Within BEEF-vdW on rescaled rev-vdW-DF2 geometries, TiSi2(131) (C54 structure) with mixed Si/Ti termination and subsurface interstitial C (axes a < b < c, 1.4 C atoms/nm², most stable site up to 2.15 Å deep) (remark: the same calculation in rev-vdW-DF2 missed its lab check on pure metals; a host atom moved far off its site) is found to have an absorption energy (C taken from gaseous CH4 minus 2 H2, negative if exothermic) of 2.14 eV and an energy relative to C on the surface of 0.34 eV.
Within r2SCAN ΔSCF on r2SCAN+rVV10 geometries, a Si atom (in C6H17N2Si; bonded to 2 C and 2 N, and to N of the surface) of reacted SiMe2(NMe2)2 (split into C6H17N2Si (on N and Si) and H (on N)) on bare (0001) β-Si3N4 (coverage 0.67 per nm²) (remark: not checked against measurements; the surface is metastable, as it has a lower form; other products may be lower) is found to have a core-level Si 2p3/2 binding-energy shift (relative to Si bonded to 2 N and 2 C in gaseous SiMe2(NMe2)2) of 1.65 eV, an initial-state part of the Si 2p3/2 shift (relative to Si bonded to 2 N and 2 C in gaseous SiMe2(NMe2)2) of 3.21 eV and a final-state (screening) part of the Si 2p3/2 shift (relative to Si bonded to 2 N and 2 C in gaseous SiMe2(NMe2)2) of -1.56 eV.
Within HSE06 on r2SCAN geometries, a Zn atom (neighbours O at 1.96, 1.98, 1.98, 2.02 and 2.36 Å; nearest metal Ga at 3.07 Å; 2.06 Å from the defect) at an O vacancy with one H 3.6 Å away (charge 0; as H on metal; the missing O was bonded to 2 Ga and 1 Zn; the metals nearest to the vacant site are Ga at 1.6 Å, Ga at 1.8 Å, Zn at 2.1 Å, Ga at 3.2 Å and Ga at 3.3 Å) in a-Ga-Zn-O (cation ratio Ga:Zn = 2:1) (remark: not checked against measurements; a learned potential made the glass; the isotropic part lacks core polarization; this form is never the stable one in HSE06) is found to have an isotropic ⁶⁷Zn hyperfine coupling of -4.6 MHz, a principal ⁶⁷Zn hyperfine value (smallest in size) of -4.2 MHz, a principal ⁶⁷Zn hyperfine value (middle in size) of -4.7 MHz and a principal ⁶⁷Zn hyperfine value (largest in size) of -4.8 MHz.
Within rev-vdW-DF2, Al(CH3CH(CH2)CH3)3 adsorbed on Al-terminated RuAl(100) precovered with 1.9 acac per nm² (1.61 nm² cell, acac: acetylacetonate) (remark: this method missed its lab check on clean surfaces) is found to have an adsorption energy (negative if bound) of -1.86 eV.
Within PBEsol on r2SCAN geometries, vacancy-mediated Ge diffusion in trimolybdenum silicide (space group Pm-3n) (on Mo's site, paired with a vacancy of Mo, rich limits set by the pure elements or spontaneous vacancies, ignoring other compounds) (remark: the same calculation in r2SCAN missed its lab check; an upper bound; diffusion in real samples may be far faster) is found to have an activation energy of diffusion with equilibrium vacancies (Mo-rich) of 3.97 eV and an activation energy of diffusion with equilibrium vacancies (Si-rich) of 3.48 eV.
Within r2SCAN+rVV10, the reaction Y-O + HBr → Y-Br + H-O of one molecule with one Y-O bond in Y2O3 with an amorphous structure (at one 2.2 Å bond picked for a low transition state, with the attacked Y bonded to 6 O, and the leaving O to 4 Y at angles of 92°, 113° and 136° to the bond) (remark: this method missed its lab check on reaction energies; a learned potential made the glass; other bonds change too; the search is unsure in glasses with a metal; the molecule falls apart with no barrier; includes a lasting rearrangement of the glass) is found to have a free energy of reaction (each gas at 1 bar, 25 °C) of -0.74 eV, a free energy of reaction (each gas at 1 bar, 400 °C) of -0.14 eV and a free energy of reaction (each gas at 1 bar, 900 °C) of 0.64 eV.
An isolated 2.91 nm thick (110) slab of osmium monosilicide (space group Pm-3m) (14 atomic layers, 300 K, current along [001], by projection on atomic spheres) was studied in r²SCAN, where its share of the ballistic conductance (layer 7 from the top, Os/Si) equals 5.2 %.
An H atom (neighbours Ga at 1.53 Å (which has 3 O), In at 2.32 Å (6 O); nearest O at 2.26 and 2.78 Å) at interstitial H (charge -1; as H on metal; nearest metals Ga at 1.5 Å, In at 2.3 Å, Ga at 3.4 Å, Ga at 3.7 Å and Zn at 3.8 Å) in amorphous In-Ga-Zn-O (In:Ga:Zn = 3:2:1) was studied in LAK on r2SCAN geometries (remark: such values missed their lab check, which had only other elements; a learned potential made the glass; usually not the lowest form at this charge; includes a lasting rearrangement of the glass), where its quadrupole coupling C_Q of ²H equals 0.091 MHz and its field-gradient asymmetry η equals 0.11.
Within HSE, substitutional Ag on the Al site in wurtzite aluminum nitride (charge -1, spin 1/2, about C3v symmetry, nucleus: N with 4 Al at 1.91 Å, 5.19 Å from the atom with the most spin) is found to have a net p spin on the atom (in its PAW sphere) of 0.018 electrons.
Within HSE06-D3(BJ)//r2SCAN+rVV10 with a CCSD(T) cluster correction, the etch step (*Si)2(*SiF)SiF + Cl(g) → (*Si)2SiClF + *SiF• (Cl• breaking the Si-Si dimer bond) on Si(100)-(2×1):F with one F on each dimer atom (1.18 nm² cell) (remark: not checked against measurements; without the halogen atom's spin-orbit coupling) is found to have a reaction energy (from the separated reactants to the product) of -2.05 eV.
Within r²SCAN, an In atom (neighbours O at 2.03, 2.12, 2.18, 2.24 and 2.26 Å; nearest metal In at 3.08 Å; 3.99 Å from the defect) at an O vacancy (charge +2; the missing O was bonded to 3 In and 1 Zn; nearest metals Zn at 2.1 Å, In at 2.4 Å, In at 2.5 Å, In at 3.0 Å and Zn at 3.7 Å) in a-In-Zn-O (cation ratio In:Zn = 2:1) (remark: such values missed their lab check, which had only other elements; a learned potential made the glass; includes a lasting rearrangement of the glass) is found to have a quadrupole coupling C_Q of ¹¹⁵In of 351 MHz and a field-gradient asymmetry η of 0.44.
Within harmonic transition-state theory on optB88-vdW//rev-vdW-DF2, Rh(acac)3 + O → Rh(acac)2 + CH3C(O)2CHC(CH3)O, all adsorbed on Rh(100) (acac: acetylacetonate) (remark: the same calculation in rev-vdW-DF2 missed its lab check on barriers; the path may rise further; only an estimate, as no saddle converged) is found to have a log10 of the forward rate constant in s⁻¹ (200 °C, per site at unit coverages) of 4.2, a log10 of the forward rate constant in s⁻¹ (300 °C, per site at unit coverages) of 5.7, a log10 of the forward rate constant in s⁻¹ (400 °C, per site at unit coverages) of 6.7 and a log10 of the backward rate constant in s⁻¹ (300 °C, per site at unit coverages) of -2.1.
Vacancy-mediated Ag diffusion in tantalum nitride (space group P-62m) (on Ta's site, paired with a vacancy of Ta) was studied in optB86b-vdW on r2SCAN geometries (remark: the same calculation in r2SCAN missed its lab check; may not be converged with the cell's size), where its activation energy of diffusion at a fixed vacancy concentration equals 4.06 eV.
interstitial H in amorphous In-Si oxide (In:Si = 5:1) was studied in HSE06 (relaxed in HSE06) (remark: a learned potential made the glass; the activation energy is too high, to judge by measurements on In-Ga-Zn oxides), where its standard deviation over samples of the long-range migration barrier from the deepest site (charge +1) equals 0.19 eV.
the 16-formula-unit anatase TiO2 cell containing 1 Sc_Ti and 1 Cl_O (lowest arrangement found, stress-free, space group Pm, the ideal anatase cell's axes a ≤ b) was studied in r2SCAN+rVV10 (remark: this method missed its lab check; the cell is polar, so this may be a frozen ferroelectric's response), where its soft-mode frequency along a equals 156 cm-1, its soft-mode frequency along b equals 63 cm-1, its soft-mode frequency along c equals 338 cm-1, its soft-mode share of the ionic permittivity along a equals 0.12, its soft-mode share of the ionic permittivity along b equals 0.13 and its soft-mode share of the ionic permittivity along c equals 0.12.
the reaction Ni(tmeda)Cl2* + Al(CH3)3* → Ni(tmeda)Cl* + Al(CH3)3Cl* on Al-terminated NiAl(100) (tmeda: tetramethylethylenediamine) was studied in r2SCAN+rVV10//rev-vdW-DF2 (remark: this method puts whole depositions too far uphill; a bond is so stretched that an adsorbate may be little more than its pieces), where its reaction energy (each species adsorbed separately) equals -0.06 eV.
Within ωB97M-V//ωB97X-D3(BJ), the ligand-exchange pathway from WH(O)2Cl + AlH3 to WH2(O)2 + AlH2Cl in the gas phase (remark: not checked against measurements) is found to have a transition-state enthalpy at 298 K (relative to the separated reactants, singlet path, step 1 of 2) of -89.7 kJ/mol.
The band of the Hf-Cl stretch of Cl bonded to Hf (mixed with the antisymmetric Hf-O stretch of OH bonded to two Hf; one mode per cell) at the reacting site after the step O-H* + HfCl4 → O-HfCl3* + HCl on amorphous HfO2 slab bearing 6.7 OH per square nanometer of surface (1.2 nm² cell) was studied in rev-vdW-DF2 (remark: one small patch, and a learned potential made the glass; the product may have lower forms), where its mean length of the stretching bonds equals 2.358 Å.
A loss peak (mostly the O-H stretch of weakly hydrogen-bonded OH bonded to Si) in the infrared difference spectrum (after less before, reacting groups only, field normal to the surface, 20 cm-1 line width) of the step O-HfCl3* + iPrOH → O-HfCl2(OiPr)* + HCl (earlier: HfCl4 binds at O-H and loses Cl as HCl) on α-cristobalite SiO2(101) surface with 4.9 single silanol groups per nm² (1.6 nm² cell) was studied in r2SCAN+rVV10 (remark: not checked against measurements; the product may have lower forms), where its infrared intensity lost (per cell, as that of one line of the same height) equals 2.4 km/mol.
Within r²SCAN, substitutional Li on the Ga site complexed with a missing N atom in wurtzite gallium nitride (charge -1, atom: Li with 3 N at 1.95 Å, part of the defect) (remark: the vacancy's electrons may be shared out unevenly) is found to have a Bader charge of Li (ground state) of 0.83 e.
Within binary-encounter-Bethe (BEB) theory on G0W0 levels//ωB97X-D3(BJ), gaseous SeMe(NiPr2) (name: (diisopropylamido)(methyl)selenium) (remark: not checked against measurements) is found to have a total electron-impact ionization cross section at 70 eV of 28.4 Å², a total electron-impact ionization cross section at 100 eV of 27.2 Å², a total electron-impact ionization cross section at 200 eV of 21.1 Å², a total electron-impact ionization cross section at 500 eV of 12.2 Å² and a total electron-impact ionization cross section at 1000 eV of 7.33 Å².
A Zn atom (bonded to 5 O and 1 H; to 4 O without the defect; 2.13 Å from the defect) at an O vacancy with one H 4.0 Å away (charge -1; as H on metal; the missing O was bonded to 4 Zn; the metals nearest to the vacant site are In at 1.9 Å, Zn at 2.0 Å, Zn at 2.0 Å, Zn at 2.0 Å and In at 3.2 Å) in a-In-Zn-O (cation ratio In:Zn = 1:5) was studied in LAK on r2SCAN geometries (remark: such values missed their lab check; a learned potential made the glass; it may ionize in a larger cell; metals trap two of the electrons, and in HSE06 such forms are almost never as stable as charge +1), where its quadrupole coupling C_Q of ⁶⁷Zn equals -17.8 MHz.
An O atom (bonded to 3 Ga at 1.83 to 2.16 Å) in glassy Ga2O3 (defect-free, quenched sample 5) was studied in r2SCAN with semicore states (remark: such values missed their lab check; a learned potential made the glass), where its quadrupole coupling C_Q of ¹⁷O equals 6.10 MHz.
Within PBEsol on r2SCAN geometries, Fe in solid solution in rhenium (space group P63/mmc) (remark: the same calculation in r2SCAN missed its lab check on differences between solutes) is found to have an equilibrium activation energy of diffusion by vacancies, from its most stable site of 5.20 eV.
the CoAl film grown by thermal ALD from successive CoH(PF3)4, Al(CH3)2Cl and H2 exposures, in that order, on Al/Co-terminated CoAl(110) (doses: 10 Pa for 2 s then 100 Pa for 10 s then 100 Pa for 10 s, with 5 s purges) was studied in a mean-field microkinetic model on optB88-vdW//rev-vdW-DF2 (worse than guessing on published processes) (remark: this model missed its lab check; growth from the precursor alone may be false; no growth of CoAl, with solid C favoured; that may be false, as this functional puts deposition too far uphill), where its net Al growth per cycle (400 °C) equals 0.0087 atoms/nm² and its net Co growth per cycle (400 °C) equals 0.0080 atoms/nm².
Within r²SCAN, an In atom (bonded to 5 O; 2.98 Å from the defect) at an O vacancy holding two H (charge +2; as one H on metal and a hydroxyl; the missing O was bonded to 1 In and 2 Ga; nearest metals Ga at 2.0 Å, Ga at 2.1 Å, In at 2.4 Å, In at 3.0 Å and Ga at 3.7 Å) in amorphous In-Ga oxide (In:Ga = 2:1) (remark: not checked against measurements; a learned potential made the glass; without the cell's charged background, about 0.2 eV higher per unit of positive charge; with the core hole its sign may differ) is found to have an initial-state In 1s binding-energy shift (relative to its element's mean in the defect-free film) of 0.51 eV and an initial-state In 1s binding-energy shift (relative to the same atom without the defect) of 0.07 eV.
Within RPBE on r2SCAN geometries, Ni migration by the vacancy mechanism in HfB2 (space group P6/mmm) (on Hf's site, paired with a vacancy of Hf) (remark: the same calculation in r2SCAN missed its lab check; may not be converged with the cell's size; a lower path may be missing) is found to have an activation energy of diffusion at a fixed vacancy concentration of 4.39 eV.
Within LAK on r2SCAN geometries, a Zn atom (bonded to 4 O; to 5 O without the defect; 3.79 Å from the defect) at an O vacancy (charge +2; the missing O was bonded to 1 Ga and 2 Zn; nearest metals Zn at 1.9 Å, Ga at 2.4 Å, Zn at 2.4 Å, Ga at 2.7 Å and Zn at 2.8 Å) in a-Ga-Zn-O (cation ratio Ga:Zn = 1:1) (remark: such values missed their lab check; a learned potential made the glass) is found to have a quadrupole coupling C_Q of ⁶⁷Zn of 38.8 MHz.
Within r2SCAN on HSE06 geometries, B on C's site next to interstitial H in 3C-SiC (space group F-43m) (3C polytype, charge +1, spin 1/2, about C2v symmetry, nucleus: Si with 4 C at 1.88 to 1.90 Å, 4.78 Å from the atom with the most spin, mean of 2 alike) (remark: probably depends on the cell's size; the isotropic part lacks core polarization) is found to have an isotropic ²⁹Si hyperfine coupling a of 3.50 MHz and an axial ²⁹Si hyperfine coupling b (A∥ = a + 2b) of -1.94 MHz.
An O atom (bonded to 1 Ga and 3 Zn at 1.91 to 2.12 Å) in a-Ga-Zn-O (cation ratio Ga:Zn = 1:2) (defect-free, quenched sample 7) was studied in LAK on r2SCAN geometries (remark: such values missed their lab check; a learned potential made the glass), where its quadrupole coupling C_Q of ¹⁷O equals -3.37 MHz.
Within r²SCAN, an excess carbon atom in a-Ta50C25N25 (in one cell, at the highest saddle of the easiest endless path, with nearby atoms C 1.48, Ta 2.05, Ta 2.08, Ta 2.15 Å away, without zero-point energy) (remark: not checked against measurements; one hop may have a higher saddle; exchange with the host's own atoms wasn't searched, and may be easier; for H in metallic glasses such barriers are mostly above the measured ones; a learned potential made the glass) is found to have an activation energy of permeation (per atom, from diamond) of 2.84 eV and an activation energy of diffusion of 3.33 eV.
A Ga atom (neighbours O at 1.85, 1.91, 1.92, 1.93 and 2.11 Å; nearest metal Ga at 2.82 Å; 4.23 Å from the defect) at an O vacancy (charge +1; the missing O was bonded to 1 In and 2 Ga; nearest metals In at 2.1 Å, Ga at 2.2 Å, Ga at 2.4 Å, Ga at 2.8 Å and Ga at 2.8 Å) in amorphous In-Ga oxide (In:Ga = 1:5) was studied in LAK on r2SCAN geometries (remark: a learned potential made the glass; this form is never the stable one in HSE06), where its net s spin on the atom (in its PAW sphere) equals 0.002 electrons, its net p spin on the atom (in its PAW sphere) equals 0.001 electrons and its net d spin on the atom (in its PAW sphere) equals 0.000 electrons.